First-principles data

When the gas-phase reaction PbBr2 → PbBr + Br is calculated with r²SCAN-D4//PBE0-D3(BJ) (remark: spin-orbit coupling is treated only roughly), the bond dissociation enthalpy at 298 K is 284.0 kJ/mol. When the gas-phase reaction BMe2(NiPr2) → BMe2 + NiPr2 is calculated with PBE0-D3(BJ) (remark: not checked against measurements), the bond dissociation enthalpy at 298 K is 478.9 kJ/mol and the ΔrS(298 K, 1 bar) is 217 J/(mol K). When the gas-phase reaction AlMe3(NMe3) → AlMe3 + NMe3 is calculated with CCSD(T)//PBE0-D3(BJ), the bond dissociation enthalpy at 298 K is 120.6 kJ/mol. When the gas-phase reaction TiCl3(SH) → TiCl3 + SH is calculated with CCSD(T)//PBE0-D3(BJ) (remark: not checked against measurements), the bond dissociation enthalpy at 298 K is 274.2 kJ/mol. We ran ωB97M(2)//PBE0-D3(BJ) on the gas-phase reaction InCl2(NMe2) → InCl2 + NMe2 (remark: not checked against measurements) and found that its bond dissociation enthalpy at 298 K is 241.1 kJ/mol. We ran CCSD(T)//PBE0-D3(BJ) on the gas-phase reaction MoOBr4 → MoBr4 + O (remark: not checked against measurements) and found that its bond dissociation enthalpy at 298 K is 449.2 kJ/mol. We ran ωB97M-V//PBE0-D3(BJ) on the gas-phase reaction GaMe3(OH2) → GaMe3 + H2O (remark: this method missed its lab check) and found that its bond dissociation enthalpy at 298 K is 38.1 kJ/mol, its Gibbs free energy of reaction at 298 K and 1 bar is 1 kJ/mol, its Gibbs free energy of reaction at 500 K and 1 bar is -24 kJ/mol and its Gibbs free energy of reaction at 700 K and 1 bar is -47 kJ/mol. We ran ωB97M(2)//PBE0-D3(BJ) on the gas-phase reaction BF2(OH) → BF2 + OH (remark: not checked against measurements) and found that its bond dissociation enthalpy at 298 K is 628.7 kJ/mol. When the gas-phase reaction AsCl → As + Cl is calculated with ωB97M-V//PBE0-D3(BJ), the bond dissociation enthalpy at 298 K is 309.5 kJ/mol, the Gibbs free energy of reaction at 298 K and 1 bar is 282 kJ/mol, the Gibbs free energy of reaction at 500 K and 1 bar is 264 kJ/mol and the Gibbs free energy of reaction at 700 K and 1 bar is 244 kJ/mol. When the gas-phase reaction V(NtBu)Me3 → V(NtBu)Me2 + Me is calculated with r²SCAN-D4//PBE0-D3(BJ), the bond dissociation enthalpy at 298 K is 244.6 kJ/mol. We ran ωB97M(2)//PBE0-D3(BJ) on the gas-phase reaction Sb(NMe2)2 → Sb(NMe2) + NMe2 (remark: not checked against measurements; a ground state's spin is unsure) and found that its bond dissociation enthalpy at 298 K is 212.0 kJ/mol. When the gas-phase reaction Li(OtBu) → Li + OtBu is calculated with r²SCAN-D4//PBE0-D3(BJ) (remark: not checked against measurements), the bond dissociation enthalpy at 298 K is 357.6 kJ/mol. We ran r²SCAN-D4//PBE0-D3(BJ) on the gas-phase reaction SiCl2(NH2)2 → SiCl(NH2)2 + Cl and found that its bond dissociation enthalpy at 298 K is 469.0 kJ/mol. When the gas-phase reaction Hf(NMe2)4(thf) → Hf(NMe2)4 + THF (thf: tetrahydrofuran) is calculated with ωB97M(2)//PBE0-D3(BJ) (remark: not checked against measurements), the bond dissociation enthalpy at 298 K is 55.0 kJ/mol. We ran ωB97M(2)//PBE0-D3(BJ) on the gas-phase reaction ZrCpMe3 → ZrCpMe2 + Me (remark: not checked against measurements) and found that its bond dissociation enthalpy at 298 K is 304.1 kJ/mol. When the gas-phase reaction WCl(NH2)5 → W(NH2)5 + Cl is calculated with ωB97M-V//PBE0-D3(BJ), the bond dissociation enthalpy at 298 K is 254.2 kJ/mol, the Gibbs free energy of reaction at 298 K and 1 bar is 209 kJ/mol, the Gibbs free energy of reaction at 500 K and 1 bar is 178 kJ/mol and the Gibbs free energy of reaction at 700 K and 1 bar is 147 kJ/mol. We ran r²SCAN-D4//PBE0-D3(BJ) on the gas-phase reaction AlH2(NH2) → AlH2 + NH2 (remark: not checked against measurements) and found that its bond dissociation enthalpy at 298 K is 435.1 kJ/mol. When the gas-phase reaction NbCl5(NH3) → NbCl5 + NH3 is calculated with ωB97M-V//PBE0-D3(BJ) (remark: not checked against measurements), the bond dissociation enthalpy at 298 K is 107.3 kJ/mol, the Gibbs free energy of reaction at 298 K and 1 bar is 73 kJ/mol, the Gibbs free energy of reaction at 500 K and 1 bar is 49 kJ/mol and the Gibbs free energy of reaction at 700 K and 1 bar is 26 kJ/mol. When the gas-phase reaction Mg(acac)2 → Mg(acac) + acac (acac: acetylacetonato) is calculated with CCSD(T)//PBE0-D3(BJ) (remark: not checked against measurements), the bond dissociation enthalpy at 298 K is 526.4 kJ/mol. We ran r²SCAN-D4//PBE0-D3(BJ) on the gas-phase reaction ReCp(CO)2(SMe2) → ReCp(CO)(SMe2) + CO (remark: not checked against measurements) and found that its bond dissociation enthalpy at 298 K is 300.8 kJ/mol. We ran r²SCAN-D4//PBE0-D3(BJ) on the gas-phase reaction SiCl(NH2)3 → SiCl(NH2)2 + NH2 (remark: not checked against measurements) and found that its bond dissociation enthalpy at 298 K is 436.4 kJ/mol. When the gas-phase reaction SiMe3Cl → SiMe2Cl + Me is calculated with ωB97M(2)//PBE0-D3(BJ), the bond dissociation enthalpy at 298 K is 396.3 kJ/mol. When the gas-phase reaction P(NH2)3 → P(NH2)2 + NH2 is calculated with PBE0-D3(BJ) (remark: not checked against measurements), the bond dissociation enthalpy at 298 K is 334.7 kJ/mol and the ΔrS(298 K, 1 bar) is 173 J/(mol K). We ran ωB97M-V//PBE0-D3(BJ) on the gas-phase reaction MoO2I2 → MoOI2 + O (remark: not checked against measurements; unsure, as CCSD(T) disagrees) and found that its bond dissociation enthalpy at 298 K is 553.7 kJ/mol, its Gibbs free energy of reaction at 298 K and 1 bar is 506 kJ/mol, its Gibbs free energy of reaction at 500 K and 1 bar is 475 kJ/mol and its Gibbs free energy of reaction at 700 K and 1 bar is 443 kJ/mol. When the gas-phase reaction CHBr3 → CBr3 + H is calculated with ωB97M-V//PBE0-D3(BJ), the bond dissociation enthalpy at 298 K is 393.1 kJ/mol, the Gibbs free energy of reaction at 298 K and 1 bar is 357 kJ/mol, the Gibbs free energy of reaction at 500 K and 1 bar is 332 kJ/mol and the Gibbs free energy of reaction at 700 K and 1 bar is 305 kJ/mol. When the gas-phase reaction PMe2Et → PMe2 + Et is calculated with ωB97M-V//PBE0-D3(BJ), the bond dissociation enthalpy at 298 K is 301.1 kJ/mol, the Gibbs free energy of reaction at 298 K and 1 bar is 245 kJ/mol, the Gibbs free energy of reaction at 500 K and 1 bar is 207 kJ/mol and the Gibbs free energy of reaction at 700 K and 1 bar is 169 kJ/mol. When the gas-phase reaction PMe2(SH) → PMe2 + SH is calculated with CCSD(T)//PBE0-D3(BJ) (remark: not checked against measurements), the bond dissociation enthalpy at 298 K is 287.1 kJ/mol. We ran CCSD(T)//PBE0-D3(BJ) on the gas-phase reaction MoO2Br2 → MoO2Br + Br and found that its bond dissociation enthalpy at 298 K is 346.5 kJ/mol. When the gas-phase reaction RuH2(CO)4 → RuH2(CO)3 + CO is calculated with r²SCAN-D4//PBE0-D3(BJ) (remark: this method missed its lab check), the bond dissociation enthalpy at 298 K is 168.2 kJ/mol. When the gas-phase reaction GaCl2I → GaClI + Cl is calculated with r²SCAN-D4//PBE0-D3(BJ) (remark: not checked against measurements), the bond dissociation enthalpy at 298 K is 387.0 kJ/mol. We ran r²SCAN-D4//PBE0-D3(BJ) on the gas-phase reaction Ga(thd) → Ga + thd (thd: 2,2,6,6-tetramethyl-3,5-heptanedionato) (remark: not checked against measurements) and found that its bond dissociation enthalpy at 298 K is 426.8 kJ/mol. We ran PBE0-D3(BJ) on the gas-phase reaction Ru(mmp)2 → Ru(mmp) + mmp (mmp: 1-methoxy-2-methyl-2-propoxo) (remark: not checked against measurements) and found that its bond dissociation enthalpy at 298 K is 423.8 kJ/mol and its ΔrS(298 K, 1 bar) is 241 J/(mol K).